At the RPBE on rescaled r2SCAN geometries level, a F interstitial (F_i) in ZrSi2 (No. 63) (lowest-energy site, F coordinated by 1 Si and 1 Zr, F from HF with H2 as by-product) (remark: not checked against measurements) shows an E_sol (no ZPE) of 2.40 eV and an E_sol incl. r2SCAN ZPE of 2.36 eV.